Compound  Case  Method  Remark  NQCC C_Q for ¹⁷O [MHz]
InGaZnO₄ (amorphous, low density, 5.53 g/cm³)  O atom (bonded to 2 In, 1 Ga and 1 Zn at 1.86 to 2.24 Å), quenched, defect-free, sample ID 5  LAK on r2SCAN geometries  such values missed their lab check; a learned potential made the glass  -2.85